First-principles data

[r2SCAN+D3(BJ)] Ir5Cu2 (Immm, #71): formation energy = 0.10 eV per atom
[HISS] Sn2NiF6 (P-3, #147) (remark: doubtful): electron effective mass = 0.72 electron masses
[DFT-LDA] CaCu2GeS4 (I-42m, #121), sulfur-site chlorine (Cl_S), 1 in every 16 substituted (remark: doubtful: it includes the strain energy of another functional's geometry): substitution energy = 0.51 eV
[rVV10] Hf3TaS7Se (P3m1), Cl substituting for S (site 4 of 7), 1 in 28: substitution energy = -0.66 eV
[HSE06 hybrid DFT] YRh2Zn4 (P42/mnm): theoretical band gap = 0.00 eV
[HSE06 hybrid DFT] orthorhombic Ti3Sn (010) surface, 5.2 Å thick: work function = 4.30 eV
[r2SCAN meta-GGA] CrCuAl2 (P4/mmm): lattice constant a = 4.083 Å, lattice constant c = 3.215 Å
[r2SCAN meta-GGA] monoclinic AlNbO4, aluminum-site hafnium (Hf_Al), dopant: Hf, 12.5%: lattice constant a = 12.23 Å, lattice constant b = 3.787 Å, lattice constant c = 6.561 Å, mean distance from the doped site to its 6 nearest neighbours = 2.057 Å, change in volume per atom = 2.485 %
[HSE06 hybrid DFT] Nb2CuSi2 (100) surface (Immm, #71), 3.7 Å thick: theoretical band gap = 0.00 eV
[PET-OMAD-S (machine-learned potential)] Li2Mg2BiAs (P-4m2, #115): elastic Debye temperature = 294.1 K
[DFT (PBEsol)] Zr5NO2, (110) slab, with a thickness of about 10 Å, orientation given in the ordered crystal's own axes: lattice constant a = 6.102 Å, lattice constant b = 8.269 Å, mean distance to the nearest neighbour = 2.159 Å, height between the outermost atoms = 8.810 Å
[HSE06 hybrid DFT] RbCl2F (110) surface (P4/mmm, #123), 8.4 Å thick: electron affinity = 3.01 eV
[r2SCAN meta-GGA] Ta15Sc2Nb13C15 (Cm, #8), short dopant–dopant distance: density of states within about 0.4 eV of the Fermi level = 0.401 states/eV per atom, interaction energy of the pair (negative for attraction) = 0.216 eV
[r2SCAN+SOC] Ti2Ru3Ga (P-3m1), (10-10) surface, 11.1 Å film: density of states within about 0.2 eV of the Fermi level = 0.433 states/eV per atom
[HSE06 hybrid DFT] NiCu2Sn4 (R-3m, #166): density of states within about 0.2 eV of the Fermi level = 0.317 states/eV per atom
[PET-OMat-S+D3(BJ) (machine-learned potential)] In2GaSe3 (C2/m, #12), neutral gallium antisite on the indium site (Ga_In) (next to 1 In and 3 Se), 36-atom cell, chemical potentials of the pure elements: formation energy = -0.06 eV
[r2SCAN meta-GGA] Y2ScCu3 (P4/mmm, #123): density of states within about 0.4 eV of the Fermi level = 0.672 states/eV per atom
[optB88-vdW] NbCuSn (010) surface (Pnma, #62), 7.8 Å thick (remark: doubtful: it includes the strain energy of another functional's geometry): surface energy = 1.76 J/m²
[HSE06 hybrid DFT] Cu2AlTeSe2 (Cm, #8), tellurium-site phosphorus (P_Te), 1 in every 6 substituted: density of states within about 0.4 eV of the Fermi level = 0.464 states/eV per atom
[MS1] Nb4TaAlMo2 (P4/mmm): density of states within about 0.4 eV of the Fermi level = 0.761 states/eV per atom
[PBEsol+SOC] CaPdMnGe2 (I-4m2), (100) surface, 4.1 Å film: work function = 3.54 eV
[HSE06 hybrid DFT] BaCu (11-20) surface (R-3m, #166), 6.6 Å thick: theoretical band gap = 0.00 eV
[DFT (PBEsol)] Ti4NiAl7 (Immm, #71): volume = 15.0 Å³ per atom
[MS2] AuZn5 (P-62m, #189), zinc-site aluminum (Al_Zn) (next to 3 Au and 9 Zn), dopant: Al, 20%: density of states within about 0.4 eV of the Fermi level = 0.179 states/eV per atom
[PET-OMat-S (machine-learned potential)] NiSiP2 (P3m1): shear modulus (Hill average) = 40.24 GPa, Young's modulus (Hill average) = 106.8 GPa, elastic constant C11 = 142.4 GPa, elastic constant C12 = 71.59 GPa, elastic constant C13 = 72.57 GPa, elastic constant C33 = 226.5 GPa
[DFT (PBEsol)] Fe8Ir (110) surface (I4/mmm, #139), 12.1 Å thick: surface energy = 2.97 J/m²
[DFT-LDA] alpha-quartz SiO2 (0001) surface, 7.3 Å thick (remark: doubtful: it includes the strain energy of another functional's geometry): surface energy = 2.54 J/m²; vs lab value: SiO2 (quartz, P3121): mean surface energy = 0.78 J/m² (powder)
[mBEEF] K3NiO2 (P4_12_12, #92), neutral interstitial hydrogen (H_i), supercell size: 24 atoms: net spin moment of the cell = 5 μB, largest spin moment on one atom = 1.348 μB
[DFT (PBEsol)] KIn2F7 (Cmmm, #65): elastic Debye temperature = 316.6 K
[HSE06 hybrid DFT] Ti2NbZn (100) surface (I4/mmm, #139), 5.9 Å thick: work function = 3.92 eV
[WC] TiTaMo2 (001) surface (Cmcm, #63), 4.5 Å thick: work function = 4.32 eV
[N12] delafossite CuAlO2 (R-3m, #166), aluminum-site thallium (Tl_Al), 1 in every 16 substituted (remark: doubtful: it includes the strain energy of another functional's geometry): substitution energy = 7.92 eV